Computed values

| compound | functional | result |
|---|---|---|
| elementary step C2H4* + O* → CH2CH* + OH* on Mo(321) | harmonic transition-state theory on RPBE//rev-vdW-DF2 | log10 of the forward rate constant in s⁻¹ (200 °C, per site at unit coverages) 0.3; log10 of the forward rate constant in s⁻¹ (300 °C, per site at unit coverages) 2.6; log10 of the forward rate constant in s⁻¹ (400 °C, per site at unit coverages) 4.1; log10 of the backward rate constant in s⁻¹ (300 °C, per site at unit coverages) 3.4 |
| dissociation step *Ru(CO)2 → *Ru(CO) + *CO on the (10-15) facet of Ru | harmonic transition-state theory on RPBE//rev-vdW-DF2 | log10 of the forward rate constant in s⁻¹ (200 °C) 11.8; log10 of the forward rate constant in s⁻¹ (300 °C) 11.9; log10 of the forward rate constant in s⁻¹ (400 °C) 12.0; log10 of the backward rate constant in s⁻¹ (300 °C, per site at unit coverages) 13.1 |